DFT results

Calculations on the reaction Ni(iPr-amd)2* + H* → Ni(iPr-amd)* + HiPr-amd* on Ni/Si-terminated NiSi(010) (axes b < a < c) (HiPr-amd: N,N'-diisopropylacetamidine, iPr-amd: N,N'-diisopropylacetamidinate) with RPBE//rev-vdW-DF2 (remark: this method puts whole depositions too far uphill; the surface itself rearranges; may include a sideways shift of the top layer, which this method favours) yield a reaction energy with each species adsorbed separately of -2.43 eV.

Calculations on the etch step *NbBr2 + *Br → NbBr3(g) (the Nb is an adatom, and takes Br from the terrace) on Nb(110) with 0.8×10¹⁴ cm⁻² Br adsorbed on the terrace (1.23 nm² cell) with RPBE//r²SCAN+rVV10 (remark: not checked against measurements; the open-shell product is less sure) yield a ΔE_rxn (to separated products) of 4.25 eV and a desorption energy (E_des) of the gas-phase product of 3.81 eV.

With r²SCAN+rVV10//rev-vdW-DF2, we obtain for the reaction cyclo[C(CH3)(SiI3)CHCHCHCH]* → (MeCp)* + SiI3* on Si-terminated ZrSi2(021) (axes c < a < b) (remark: not checked against measurements) a reaction energy with each species adsorbed separately of -1.27 eV.

Calculations on the reaction Si-O + CH3OH → Si-OCH3 + H-O of one molecule with one Si-O bond in Zn₂SiO₄ glass (mean over 3 typical bonds) with rev-vdW-DF2 on r²SCAN+rVV10 geometries (remark: the same calculation in r2SCAN+rVV10 missed its lab check on reaction energies; a learned potential made the glass; the search is unsure in glasses with a metal; at some sites the attacked bond doesn't fully break; at some sites it includes a lasting rearrangement of the glass) yield a reaction energy ΔE referenced to the isolated molecule and the bare glass, negative if favorable of 2.30 eV.

With r²SCAN+rVV10//rev-vdW-DF2, we obtain for the reaction AlH3(N(CH3)3)* → AlH2(N(CH3)3)* + H* on Al/Cu-terminated θ-CuAl2(101) (remark: this method puts whole depositions too far uphill; a bond is so stretched that an adsorbate may be little more than its pieces) a reaction energy with each species adsorbed separately of -0.42 eV.

With RPBE//rev-vdW-DF2, we obtain for the reaction PH2* → PH* + H* on Rh(100) (remark: not checked against measurements) a reaction energy with each species adsorbed separately of -1.34 eV.

With RPBE//r²SCAN+rVV10, we obtain for the reaction CH3* + H* → CH4(g) (recombinative desorption) at two bonded surface atoms (In-CH3 and Sb-H) on otherwise clean InSb(110) (1.80 nm² cell) (remark: not checked against measurements) a ΔE_rxn (separated products) of -1.10 eV, a reaction energy to the adsorbed products, before desorption of -0.99 eV and an E_des of the gaseous product of -0.11 eV.

Calculations on the reaction HfNI3* → HfI3* + N* on Hf/N-terminated HfN(100) with rev-vdW-DF2 (remark: this method puts whole depositions too far uphill) yield a reaction energy with each species adsorbed separately of 2.85 eV.